bare Ir(111) slab, surface Ir atom (bonded to 9 Ir, and to O of the adsorbate; 0.1 Å above the adsorbate-free surface's top heavy atom) beside intact adsorbed tBuOH, surface coverage 0.98 nm⁻² by RPBE ΔSCF on r2SCAN+rVV10 geometries (remark: its lab check passed, but had no case like this) → Ir 4f7/2 core-level binding energy relative to E_F (calibrated against one experimental peak) 60.59 eV, Ir 4f7/2 binding energy shift relative to the substrate peak -0.21 eV